Calculated properties

SiOCH model surface of methylated a-SiO2 (2.8 Si-CH3/nm², 1.4 OH/nm²), pentakis(dimethylamido)tantalum adsorbed on a full inhibitor layer of bis(dimethylamino)dimethylsilane (bound by SiMe2(NMe2)2 + H* → SiC4H12N* + C2H7N; 0.7 per nm²), 1.45 nm² supercell; transition-state theory on HSE06-D3(BJ)//r2SCAN+rVV10 (remark: not checked against measurements; one patch of a glass that a learned potential made; the slab may have a lower form; with estimated vibrations); log10 of the molecular desorption rate constant in s⁻¹ at 150 °C 10.9; log10 of the molecular desorption rate constant in s⁻¹ at 250 °C 12.6
the aqueous cleavage of the Si-N bond of SiF3-NHSiH3 (a cluster model of silicon nitride) by water (helped by H3PO4), 3 further explicit waters, etchant at 1 mol/L, associative path; ωB97M-V/C-PCM//B3LYP-D4 (remark: this method missed its lab check; ωB97M-V's Si-N barriers are far below those from measured etch rates); ΔG‡ at 25 °C (maximum rise in G from the reactants or any prior minimum) 53.2 kJ/mol; log10(k_Eyring/s⁻¹) per bond at 25 °C with 1 mol/L etchant 3.5
otherwise H-covered Si(001)-2×1, with its top layer of Ge, reaction Cl* + H* → HCl(g) (recombinative desorption; both atoms leave one Ge atom) with both atoms from the first of two neighbouring top atoms that aren't dimerised (GeH-Cl and GeH-H), 2.36 nm² cell; transition-state theory on ωB97M-V//r2SCAN+rVV10 with a CCSD(T) cluster correction (remark: r2SCAN+rVV10 missed its lab check on barriers); log₁₀ of the first-order rate constant for barrier crossing at 400 °C, in s⁻¹ -1.7; log₁₀ of the first-order rate constant for barrier crossing at 600 °C, in s⁻¹ 1.9; log₁₀ of the first-order rate constant for barrier crossing at 800 °C, in s⁻¹ 4.2; log₁₀ of the first-order rate constant for barrier crossing at 1000 °C, in s⁻¹ 5.7
the gas-phase dissociation ZnEt(CF3)⁺ → ZnEt⁺ + CF3; ωB97M-V//ωB97X-D3(BJ) (remark: not checked against measurements); dissociation energy D_0 0.99 eV
Al2Pt (Fm-3m, no. 225), (311) face, outer planes as cut: Al/Al/Pt/Al at depths of 0.0/0.9/1.3/1.8 Å; RPBE//rev-vdW-DF2 (remark: not checked against measurements); work function Φ 4.0 eV
ZnTe, Ta dopant on a Zn site, atoms exchanged with reservoirs of the pure elements; DFT-HSE06 (remark: a hybrid suits this metal reservoir poorly; not checked against measurements); formation energy (E_F = E_g/2) 3.06 eV; favored charge state for the Fermi level at the gap center 1 e; formation energy at the VBM for charge state +2 1.71 eV; formation energy at the VBM for charge state +1 1.90 eV; formation energy at the VBM for charge state 0 3.54 eV; formation energy at the VBM for charge state -1 5.56 eV
lone gallium adatom on suspended monolayer 1H-TaS2 with a tantalum monovacancy, where the atom settles on the sheet; rev-vdW-DF2; atoms-in-molecules (AIM) charge on Ga 0.67 e; Hirshfeld moment on Ga 0.00 μ_B; net magnetic moment (spin) 0 μ_B; d_min(Ga–S) 2.37 angstrom
wurtzite CdS (P6_3mc, no. 186), Zn dopant on a Cd site, atoms exchanged with reservoirs of the pure elements; r2SCAN+rVV10 with HSE06 band edges (remark: not checked against measurements); formation energy (E_F = E_g/2) -0.27 eV; favored charge state for the Fermi level at the gap center 0.00 e
Sr-substituted m-phase Hf0.5Zr0.5O2 (P21/c) with a Sr cation fraction of 3.12% and a compensating O-vacancy fraction of 1.56%, epitaxial constraint: polar phase (001), biaxial strain +2%, orientation of lowest energy for this phase, 1 SQS, Zr16Hf15SrO63; r2SCAN+rVV10; ECN(O) 3.4; mean O bond length 2.133 angstrom
WC (P-6m2, no. 187), neutral C vacancy; optB86b-vdW on r2SCAN geometries (remark: not checked against measurements); E_form vs. diamond 2.65 eV
amorphous In-Ga-Zn oxide (In:Ga:Zn = 3:1:1), O atom (bonded to 3 In and 1 Zn; 3.09 Å from the defect) at an O vacancy holding one H (charge -1; as H on metal; the missing O was bonded to 2 In and 1 Zn; nearest metals Ga at 1.1 Å, Zn at 1.8 Å, Zn at 2.0 Å, In at 3.3 Å and Zn at 3.4 Å); DFT-r2SCAN (remark: not checked against measurements; a learned potential made the glass; it may ionize in a larger cell; metals trap two of the electrons, and in HSE06 such forms are almost never as stable as charge +1; without the cell's charged background, about 0.2 eV higher per unit of positive charge; with the core hole its sign may differ); initial-state O 1s core-level shift (CLS) from the mean O binding energy in the defect-free film -0.06 eV; O 1s BE shift (initial state only, same atom, defective minus pristine) 0.16 eV
a-InGaZnO4 (low density, 4.75 g/cc), Ga atom (neighbours O at 1.87, 1.87 and 1.90 Å; H at 1.58 Å; nearest metal Ga at 2.81 Å; 1.58 Å from the defect) at an O vacancy holding one H (charge -1; as H on metal; the missing O was bonded to 1 Ga and 2 Zn; nearest metals Ga at 1.8 Å, Zn at 2.3 Å, Zn at 2.7 Å, In at 3.1 Å and Ga at 3.8 Å); r2SCAN ΔSCF (remark: not checked against measurements; a learned potential made the glass; metals trap two of the electrons, and in HSE06 such forms are almost never as stable as charge +1; without the cell's charged background, about 0.2 eV higher per unit of positive charge); Ga 2p core-level shift (CLS) from the mean Ga binding energy in the pristine film 0.61 eV
layer of surface-bound CH3C on (021)-oriented ZrSi2 with silicon termination (unit cell with c < a < b), surface cell area 0.92 nm²; rev-vdW-DF2 (remark: not checked against measurements; lies above a mixture of thinner and denser layers in rev-vdW-DF2); integral formation energy per adsorbate at 7.6 nm⁻², CH4(g)/H2(g) references 2.12 eV
otherwise H-covered Si(001)-2×1, calculated in a cell of four dimers, reaction Cl* + H* → HCl(g) (recombinative desorption) at neighbouring atoms of two dimers in one row (Si-Cl and Si-H), 1.18 nm² surface cell; rev-vdW-DF2//r2SCAN+rVV10 (remark: not checked against measurements); reaction energy to the separated products 3.10 eV; reaction energy, final state = products on the surface before desorption 2.83 eV; desorption energy E_des (gaseous product) 0.27 eV
the reaction CH3NC(CH3)NCH2* → CH3NC(CH3)NCH* + H* on Ru(0001); rev-vdW-DF2; TS C···H distance (bond cleavage) 1.53 angstrom; magnitude of the imaginary frequency at the transition state in the rigid-slab approximation 807 cm^-1; net atomic Bader charges summed over the adsorbate in the transition state -0.55 e; ZPE correction to the forward barrier -0.14 eV
gaseous Ru(OMe), name: methoxoruthenium; ωB97M-V//ωB97X-D3(BJ); E(cation//cation) − E(cation//neutral) -0.18 eV
a free-standing (001) film of 6 cation layers cut from monoclinic (P21/c) Hf0.5Zr0.5O2, Hf and Zr in alternate planes, with 3 H2O taken up on each face per 27 Å² cell; one-shot HSE06 on r2SCAN+rVV10 orbitals and geometries (remark: not checked against measurements; some molecules are loosely bound and turn easily; sensitive to the arrangement of H; the k-mesh can miss a band edge); IP (surface with the higher vacuum level) 6.71 eV; IP (surface with the lower vacuum level) 6.47 eV; E_EA on the high-vacuum-level side of the film 1.13 eV; electron affinity (E_vac − E_C), lower-E_vac surface 0.89 eV; calculated electronic band gap (counting any surface states) 5.6 eV
PbZrO3 (Pbam), Ba on Pb's site, on the 4h site with 8 O neighbours at a mean 2.73 Å; r2SCAN with HSE06 band edges; only thermodynamically stable charge state 0.00 e
NiSi2 (Fm-3m, no. 225), Ni vacancy; DFT-r2SCAN (remark: the real crystal may never be dilute in its defects); defect relaxation volume (192-site supercell) -6.1 Å³; distance from the vacancy to the nearest Si atom 2.21 angstrom
Hf-site Zr at the (011) head-to-tail 90° domain boundary in ferroelectric Pca21 HfO2, twin with axes permuted to (a,c,b), O remaining in its tetrahedral cation cage as the wall advances, one defect of charge 0 per 74 Å² of wall, located at (0.5, 0.5, 0) in the nonpolar parent cell; LDA on r2SCAN+rVV10 geometries (remark: not checked against measurements); E_b (wall step through the defect, easier direction) 0.066 eV; harder-direction activation barrier for a domain-wall step across the defect 0.113 eV; highest overall energy barrier for domain-wall motion past the defect in the easier direction 0.137 eV; ΔE_barrier for the DW to pass the defect, overall, harder direction 0.138 eV; clean-wall barrier for an equal wall area 0.088 eV
the gas-phase reaction [In(OiPr)3]2 → 2 In(OiPr)3; ωB97M-V//PBE0-D3(BJ) (remark: not checked against measurements); Δ_dissH(298 K) 236.9 kJ/mol; ΔG_rxn at 298 K and 1 bar 179 kJ/mol; ΔG_rxn at 500 K and 1 bar 139 kJ/mol; ΔG_rxn at 700 K and 1 bar 99 kJ/mol
gaseous SnH3(NMe2), name: (dimethylamido)trihydridotin; binary-encounter-Bethe (BEB) theory on Hartree-Fock orbitals with an ωB97M-V threshold (remark: not checked against measurements); maximum total EI cross section 12.9 Å²; electron energy at which the ionization cross section peaks 68 eV
wurtzite GaN (P63mc), interstitial H, charge +1, no free-carrier scattering, 1e20 defects/cm³; PBEsol (partly with r2SCAN force constants) + T-matrix and Boltzmann transport (remark: the same calculation in r2SCAN missed its lab check on dopants that give free carriers; the defect's scattering is probably a little low; rough, as an atom is too loosely held to be harmonic); κ_lat perpendicular to c at room temperature 98.4 W/m-K; κ_ph(300 K) along c 74.0 W/m-K
4H-SiC (P63mc), Al on Si's site, 4H polytype, charge 0, spin 1/2, on the hexagonal site of Si, about C1 symmetry, nucleus: Al with 4 C at 1.97 to 2.01 Å, part of the defect, 2.01 Å from the atom with the most spin; DFT-HSE06 (remark: the cell is far too small for this state; sensitive to the k-mesh; rough, as it's sensitive to the k-mesh; the isotropic part lacks core polarization); aluminum-27 A-tensor principal value closest to zero -11.2 MHz; intermediate-magnitude principal value of the ²⁷Al hyperfine tensor -24.9 MHz; aluminum-27 A-tensor principal value with the largest magnitude -25.2 MHz
amorphous In-Zn-O with In:Zn = 1:1, O atom (bonded to 4 Zn; 3.16 Å from the defect) at interstitial H (charge -1; as H on metal; nearest metals In at 1.8 Å, Zn at 2.3 Å, Zn at 2.7 Å, Zn at 2.9 Å and Zn at 3.0 Å); DFT-r2SCAN (remark: not checked against measurements; a learned potential made the glass; usually not the lowest form at this charge; includes a lasting rearrangement of the glass; without the cell's charged background, about 0.2 eV higher per unit of positive charge; with the core hole its sign may differ); initial-state O 1s core-level shift (CLS) from the mean O binding energy in the defect-free film 0.30 eV; O 1s BE shift (initial state only, same atom, defective minus pristine) 0.07 eV
GaN (space group P63mc) with 1.39% Se occupancy of the N sites (6.1×10²⁰ Se atoms per cm³), neutral dopants arranged periodically, fixed undoped r2SCAN cell, without spin-orbit interaction; LAK on r2SCAN geometries (remark: the same calculation in HSE06 missed its lab check); electron optical mass parallel to c for the rigid-band host at equal carrier concentration 0.346 m₀; conductivity effective mass perpendicular to c (pristine host, rigid-band model, same electron density) 0.388 m₀
gaseous RuF6; PBE0-D3(BJ); magnitude of the dipole moment 0.00 D; E(HOMO) -11.18 eV; calculated HOMO-LUMO energy gap 2.70 eV; E_ZPE 35.0 kJ/mol; standard absolute molar entropy, 298 K 367 J/(mol K); harmonic frequency of the strongest IR band 752 cm^-1
clean TiN(100) surface, W(CO)6 adsorbed, 1.16 nm² supercell; transition-state theory on optB88-vdW//r2SCAN+rVV10 (remark: not checked against measurements); Arrhenius desorption activation energy of the intact molecule at 250 °C 1.32 eV; log10 of the molecular desorption rate constant in s⁻¹ at 150 °C 3.6; log10 of the molecular desorption rate constant in s⁻¹ at 250 °C 6.7; log10 of the molecular desorption rate constant in s⁻¹ at 350 °C 8.7; log10 of the molecular desorption rate constant in s⁻¹ at 450 °C 10.1
W (Im-3m, no. 229), V_W at the coherent (112) twin interface; RPBE on r2SCAN geometries (remark: not checked against measurements; the reference site may not be converged); ΔE_seg (site adjacent to the fault plane, nearest position, negative = segregation favored) 0.289 eV; minimum segregation energy among sites near the fault, negative if attractive -0.457 eV
non-crystalline SiO2 layer over a non-crystalline InGaZnO4 underlayer, O atom (bonded to 2 Si at 1.62 to 1.63 Å with an angle of 132°; 5.6 Å into the amorphous SiO2 from the interface) in a stack; HSE06 ΔSCF (remark: atoms' shifts narrowly missed their lab check; one small model of the interface; includes this model's interface dipole); O 1s chemical shift from the average binding energy in the bulk-like region of the amorphous InGaZnO4 1.89 eV
P segregated to the Σ11 (113)[1-10] symmetric tilt GB in face-centred cubic Cu, substitutional at Cu site, 3.14 solute atoms/nm²; PBEsol + Landauer transport (remark: the same calculation in r2SCAN missed its lab check on pure metals' clean boundaries; may not be converged); change in specific resistance relative to the clean grain boundary 0.255 fΩ m²; resistance–area product (RA) 0.320 fΩ m²; average electron reflection coefficient 26.7 %; Landauer–Büttiker conductance per unit area 0.8329 ×10¹⁵ S/m²
polar orthorhombic (Pca21) HfO2, (001) film at +2% biaxial strain, uniform polarization reversal with oxygen crossing the cation planes, through Pbcm; HSE06 on r2SCAN+rVV10 geometries (remark: not checked against measurements); ferroelectric switching energy barrier 208.5 meV per formula unit